lead beryllium tin telluride Pb2BeSn2Te5 (P4mm)
functional: PBEsol
cell volume per atom: 29 A^3/atom